Ca3Ag [Pm-3m]
functional: r2SCAN
remark: doubtful: it includes the strain energy of another functional's geometry
energy of mixing from Ca and Ag in the Fm-3m structure: -2.128 meV/atom